Simulation summary

PBEsol gives Ta4FeRh [P4/mcc] an elastic stiffness constant C33 of 379.0 GPa, an elastic stiffness constant C44 of 59.58 GPa, a νH of 0.376, a polycrystalline longitudinal elastic wave velocity vl of 4.606 km/s, a transverse acoustic velocity vT in polycrystalline form of 2.052 km/s and a Debye temperature from elastic wave velocities of 273.8 K.

r2SCAN gives Co4PdAl5 [P4/mmm] an elastic stiffness constant C33 of 278.9 GPa, an elastic stiffness constant C44 of 134.6 GPa, a νH of 0.246, a polycrystalline longitudinal elastic wave velocity vl of 7.214 km/s, a transverse acoustic velocity vT in polycrystalline form of 4.188 km/s and a Debye temperature from elastic wave velocities of 606.7 K.

HISS predicts that V2In [I4/mmm] has an elastic stiffness constant C33 of 224.9 GPa, an elastic stiffness constant C44 of 122.2 GPa, a νH of 0.236, a polycrystalline longitudinal elastic wave velocity vl of 6.158 km/s, a transverse acoustic velocity vT in polycrystalline form of 3.622 km/s and a Debye temperature from elastic wave velocities of 479.0 K.

PBEsol gives Ni6ZnGa8 [R-3] an elastic stiffness constant C33 of 309.9 GPa, an elastic stiffness constant C44 of 64.73 GPa, a νH of 0.292, a polycrystalline longitudinal elastic wave velocity vl of 5.415 km/s, a transverse acoustic velocity vT in polycrystalline form of 2.935 km/s and a Debye temperature from elastic wave velocities of 409.9 K.

HSE06+D3(BJ) gives Hf3TiSe5Te3 [P3m1] an elastic stiffness constant C33 of 63.06 GPa, an elastic stiffness constant C44 of 21.97 GPa and a νH of 0.192.

rVV10 predicts that Ni5AsTe2 [I4/mmm] has an elastic stiffness constant C33 of 64.88 GPa, an elastic stiffness constant C44 of 30.02 GPa and a νH of 0.314.

PBEsol predicts that 9R-BaGeO3 [R-3m] has an elastic stiffness constant C33 of 313.0 GPa, an elastic stiffness constant C44 of 48.73 GPa, a frequency of the highest optical mode at Γ in the computed cell of 715.1 cm^-1, a νH of 0.263, a polycrystalline longitudinal elastic wave velocity vl of 5.714 km/s and a transverse acoustic velocity vT in polycrystalline form of 3.242 km/s.

rVV10 gives Ba5Ga [P4/mmm] an elastic stiffness constant C33 of 15.63 GPa, an elastic stiffness constant C44 of 8.72 GPa, a νH of 0.252, a polycrystalline longitudinal elastic wave velocity vl of 2.259 km/s, a transverse acoustic velocity vT in polycrystalline form of 1.300 km/s and a Debye temperature from elastic wave velocities of 116.1 K.

PBEsol gives Y2ZrSb3 [I4/mmm] an elastic stiffness constant C33 of 196.5 GPa, an elastic stiffness constant C44 of 24.50 GPa, a νH of 0.269, a polycrystalline longitudinal elastic wave velocity vl of 4.491 km/s, a transverse acoustic velocity vT in polycrystalline form of 2.525 km/s and a Debye temperature from elastic wave velocities of 279.3 K.

PBEsol predicts that Hf2Ta2CN3 [P-3m1] has an elastic stiffness constant C33 of 603.9 GPa, an elastic stiffness constant C44 of 127.8 GPa, a νH of 0.270, a polycrystalline longitudinal elastic wave velocity vl of 6.087 km/s, a transverse acoustic velocity vT in polycrystalline form of 3.418 km/s and a Debye temperature from elastic wave velocities of 509.1 K.

PBEsol predicts that Hf5Pd3 [P4/mmm] has an elastic stiffness constant C33 of 182.3 GPa, an elastic stiffness constant C44 of 69.78 GPa, a νH of 0.346, a polycrystalline longitudinal elastic wave velocity vl of 3.984 km/s, a transverse acoustic velocity vT in polycrystalline form of 1.935 km/s and a Debye temperature from elastic wave velocities of 244.3 K.

PBEsol predicts that V3W2Al [P4/mmm] has an elastic stiffness constant C33 of 320.9 GPa, an elastic stiffness constant C44 of 75.32 GPa, a νH of 0.316, a polycrystalline longitudinal elastic wave velocity vl of 5.545 km/s, a transverse acoustic velocity vT in polycrystalline form of 2.874 km/s and a Debye temperature from elastic wave velocities of 395.7 K.

PBEsol gives PtPdAgGa [P4mm] an elastic stiffness constant C33 of 211.8 GPa, an elastic stiffness constant C44 of 73.30 GPa and a νH of 0.356.

PBEsol predicts that SrRh2Sn2 [I4/mmm] has an elastic stiffness constant C33 of 127.9 GPa, an elastic stiffness constant C44 of 39.37 GPa, a νH of 0.305, a polycrystalline longitudinal elastic wave velocity vl of 4.167 km/s, a transverse acoustic velocity vT in polycrystalline form of 2.205 km/s and a Debye temperature from elastic wave velocities of 261.5 K.

PBEsol gives Ti3VCN3 [R3m] an elastic stiffness constant C33 of 552.5 GPa, an elastic stiffness constant C44 of 228.3 GPa, a νH of 0.219, a polycrystalline longitudinal elastic wave velocity vl of 10.18 km/s, a transverse acoustic velocity vT in polycrystalline form of 6.107 km/s and a Debye temperature from elastic wave velocities of 960.5 K.

PBEsol predicts that Ti2CrAg [P4/mmm] has an elastic stiffness constant C33 of 153.9 GPa, an elastic stiffness constant C44 of 33.95 GPa and a νH of 0.382.

HSEsol gives Zr6TiBi2 [P-62m] an elastic stiffness constant C33 of 125.1 GPa, an elastic stiffness constant C44 of 73.86 GPa and a νH of 0.292.

PBEsol predicts that WRu3CoSi5 [P4mm] has an elastic stiffness constant C33 of 441.5 GPa, an elastic stiffness constant C44 of 72.56 GPa, a νH of 0.351, a polycrystalline longitudinal elastic wave velocity vl of 6.322 km/s, a transverse acoustic velocity vT in polycrystalline form of 3.026 km/s and a Debye temperature from elastic wave velocities of 439.1 K.

r2SCAN gives Ca3Ni7Si2 [R-3m] an elastic stiffness constant C33 of 209.3 GPa, an elastic stiffness constant C44 of 53.43 GPa, a νH of 0.296, a polycrystalline longitudinal elastic wave velocity vl of 5.633 km/s, a transverse acoustic velocity vT in polycrystalline form of 3.033 km/s and a Debye temperature from elastic wave velocities of 412.6 K.

PBEsol predicts that ordered AlP0.5As0.5 [P4/mmm] has an elastic stiffness constant C33 of 194.3 GPa, an elastic stiffness constant C44 of 34.44 GPa, a νH of 0.295, a polycrystalline longitudinal elastic wave velocity vl of 6.431 km/s, a transverse acoustic velocity vT in polycrystalline form of 3.466 km/s and a Debye temperature from elastic wave velocities of 447.7 K.

PBEsol gives TiTaCo2Al4 [P4mm] an elastic stiffness constant C33 of 223.1 GPa, an elastic stiffness constant C44 of 74.39 GPa and a νH of 0.260.

PBEsol+D3(BJ) predicts that In3CuAl3Ge2 [P-62m] has an elastic stiffness constant C33 of 116.3 GPa, an elastic stiffness constant C44 of 34.03 GPa, a νH of 0.358, a polycrystalline longitudinal elastic wave velocity vl of 4.181 km/s, a transverse acoustic velocity vT in polycrystalline form of 1.969 km/s and a Debye temperature from elastic wave velocities of 250.6 K.

rVV10 predicts that Hf3S2SeTe3 [P31m] has an elastic stiffness constant C33 of 40.01 GPa, an elastic stiffness constant C44 of 10.23 GPa and a νH of 0.243.

PBEsol predicts that SrNi2Si2N [I4/mmm] has an elastic stiffness constant C33 of 300.0 GPa, an elastic stiffness constant C44 of 66.21 GPa, a νH of 0.311, a polycrystalline longitudinal elastic wave velocity vl of 6.340 km/s, a transverse acoustic velocity vT in polycrystalline form of 3.322 km/s and a Debye temperature from elastic wave velocities of 456.3 K.

rVV10 gives Mo3SnS7Te [P3m1] an elastic stiffness constant C33 of 54.27 GPa, an elastic stiffness constant C44 of 6.07 GPa and a νH of 0.297.

PBEsol gives Sc2ZrZn [P4/mmm] an elastic stiffness constant C33 of 103.8 GPa, an elastic stiffness constant C44 of 59.89 GPa, a νH of 0.274, a polycrystalline longitudinal elastic wave velocity vl of 5.136 km/s, a transverse acoustic velocity vT in polycrystalline form of 2.866 km/s and a Debye temperature from elastic wave velocities of 348.1 K.

PBEsol predicts that La2CoPdC [P4/mmm] has an elastic stiffness constant C33 of 308.4 GPa, an elastic stiffness constant C44 of 15.34 GPa and a νH of 0.341.

PBEsol predicts that Al2SiSe [I-42d] has an elastic stiffness constant C33 of 94.99 GPa, an elastic stiffness constant C44 of 39.68 GPa, a νH of 0.288, a polycrystalline longitudinal elastic wave velocity vl of 6.048 km/s, a transverse acoustic velocity vT in polycrystalline form of 3.302 km/s and a Debye temperature from elastic wave velocities of 383.8 K.

PBEsol gives ScAu2AgGa2 [P-3m1] an elastic stiffness constant C33 of 132.0 GPa, an elastic stiffness constant C44 of 26.20 GPa, a νH of 0.365, a polycrystalline longitudinal elastic wave velocity vl of 3.808 km/s, a transverse acoustic velocity vT in polycrystalline form of 1.755 km/s and a Debye temperature from elastic wave velocities of 228.2 K.

PBEsol gives TiNi2Si3 [I4/mmm] an elastic stiffness constant C33 of 332.4 GPa, an elastic stiffness constant C44 of 89.33 GPa, a νH of 0.284, a polycrystalline longitudinal elastic wave velocity vl of 7.369 km/s, a transverse acoustic velocity vT in polycrystalline form of 4.049 km/s and a Debye temperature from elastic wave velocities of 568.9 K.

PBEsol predicts that Sc6AgTe2 [P-62m] has an elastic stiffness constant C33 of 112.2 GPa, an elastic stiffness constant C44 of 54.05 GPa, a νH of 0.266, a polycrystalline longitudinal elastic wave velocity vl of 5.038 km/s, a transverse acoustic velocity vT in polycrystalline form of 2.843 km/s and a Debye temperature from elastic wave velocities of 336.9 K.

PBEsol predicts that CaZn2TeO6 [R3] has an elastic stiffness constant C33 of 193.4 GPa, an elastic stiffness constant C44 of 50.08 GPa, a νH of 0.331, a polycrystalline longitudinal elastic wave velocity vl of 6.120 km/s, a transverse acoustic velocity vT in polycrystalline form of 3.076 km/s and a Debye temperature from elastic wave velocities of 450.9 K.